Calculated properties

We ran r²SCAN on Li2Al2W3TeO16 (Cmm2) and found that its formation energy is -2.30 eV per atom. We ran r²SCAN on Na2Si3O7 (sodium trisilicate) (C2/c) and found that its formation energy is -2.74 eV per atom. When FeB3 (Pmm2) is calculated with r²SCAN, the formation energy is -0.07 eV per atom. When TaPt5Zn (P4/mmm) is calculated with r²SCAN, the formation energy is -0.63 eV per atom. When ZrTa8S (P4/nmm) is calculated with r²SCAN, the formation energy is -0.31 eV per atom. When Ca2Y2As2SeS (I4/mmm) is calculated with r2SCAN+rVV10, the formation energy is -2.07 eV per atom. When BaZr3N4 (R-3m) is calculated with r²SCAN, the formation energy is -1.68 eV per atom. When KGaS2 (potassium thiogallate) (I-42d) is calculated with r²SCAN, the formation energy is -1.19 eV per atom. We ran HSE06+D3 on LaCu3S3 (R-3c) and found that its formation energy is -0.99 eV per atom. We ran r²SCAN on Hf3Zr5N2 (Ibam) and found that its formation energy is -0.73 eV per atom. When tetragonal perovskite strontium stannate is calculated with r²SCAN, the formation energy is -2.48 eV per atom. When C5H6O2N2 (Ibam) is calculated with r2SCAN+rVV10, the formation energy is -0.38 eV per atom. When Ba4Sr5Mn8TiO27 (R3m) is calculated with r²SCAN, the formation energy is -2.66 eV per atom. We ran GGA-PBEsol on LiMg2Hf2TaN6 (Fddd) and found that its formation energy is -1.42 eV per atom. When Ru5H (C2/m) is calculated with r²SCAN, the formation energy is 0.07 eV per atom. We ran r2SCAN+U on La2Mo2O9 (LAMOX) (Cmc2_1) and found that its formation energy is -2.72 eV per atom. We ran r²SCAN on Mn6Ge (C2/m) and found that its formation energy is -0.07 eV per atom. When fluorite-type MgF2 (Fm-3m) is calculated with r2SCAN+rVV10, the formation energy is -3.75 eV per atom. Experimentally, MgF2 (sellaite, P42/mnm) has a formation enthalpy of -1124.2 kJ/mol (298.15 K). We ran r²SCAN on Mn2Co2CuSb2 (P-4m2) and found that its formation energy is -0.09 eV per atom. When La17CmO24Cl6 (P2/m) is calculated with r²SCAN, the formation energy is -3.54 eV per atom. We ran r²SCAN on Ba15Lu15ScIr4O45 (P1) and found that its formation energy is -3.12 eV per atom. We ran r²SCAN on RbHfO3 (Pm-3m) and found that its formation energy is -2.64 eV per atom. When Na2ZnNiO4 (C2/c) is calculated with r²SCAN, the formation energy is -1.46 eV per atom. We ran r²SCAN on Mo2Ru5Zn3 (Cmcm) and found that its formation energy is -0.02 eV per atom.